First-principles data

[DFT-r2SCAN] SrCeN2 [Pmmm]: energy of formation = -1.31 eV/atom